Simulation summary

We ran r2SCAN with a full core hole on an O atom (neighbours Zn at 1.99 Å (which has 4 O), Zn at 2.00 Å (4 O), Ga at 2.06 Å (5 O), In at 2.25 Å (5 O); 2.3 Å from the defect) at an O vacancy (charge +2; the missing O was bonded to 1 In, 1 Ga and 2 Zn; nearest metals Zn at 1.8 Å, Zn at 1.8 Å, Ga at 2.7 Å, In at 3.0 Å and Zn at 3.0 Å) in amorphous InGaZnO<sub>4</sub> cooled from the melt at 3 K/ps (remark: such values missed their lab check; a learned potential made the glass; includes a lasting rearrangement of the glass) and found that its O K-edge onset energy relative to that of the same atom in the defect-free cell is -0.05 eV and its E<sub>centroid</sub>(with defect) − E<sub>centroid</sub>(without defect) for the same atom's O K-edge absorption is -0.20 eV.

We ran ωB97M-V//ωB97X-D3(BJ) on gaseous TiMeF2⁻ (triplet, anion of: difluoro(methyl)titanium) (remark: the singlet is spin-contaminated, so the true gap may differ much; a ground state's spin is unsure) and found that its singlet energy relative to the triplet (without ZPE) is 0.05 eV.

When wurtzite GaN with Y on 16.7% of the cation sites ((0001) film at -2% biaxial strain, one quasi-random Ga40Y8N48 cell) is calculated with r2SCAN+rVV10, the average Z*<sub>Born</sub>(Ga) for directions perpendicular to c is 2.64 e, the mean Z*<sub>33</sub> of Ga (3 ∥ c) is 2.77 e, the average Z*<sub>Born</sub>(Y) for directions perpendicular to c is 3.28 e, the mean Z*<sub>33</sub> of Y (3 ∥ c) is 3.44 e, the average Z*<sub>Born</sub>(N) for directions perpendicular to c is -2.75 e and the mean Z*<sub>33</sub> of N (3 ∥ c) is -2.88 e.

When gaseous AlMe(nBu) (name: butyl(methyl)aluminium) is calculated with binary-encounter-Bethe (BEB) theory on Hartree-Fock orbitals with an ωB97M-V threshold (remark: not checked against measurements), the k<sub>ion</sub> (Maxwellian electrons, k<sub>BT</sub> = 2 eV) is 1.2e-15 m³/s, the k<sub>ion</sub> (Maxwellian electrons, k<sub>BT</sub> = 3 eV) is 6.1e-15 m³/s, the k<sub>ion</sub> (Maxwellian electrons, k<sub>BT</sub> = 5 eV) is 3e-14 m³/s and the k<sub>ion</sub> (Maxwellian electrons, k<sub>BT</sub> = 10 eV) is 1.3e-13 m³/s.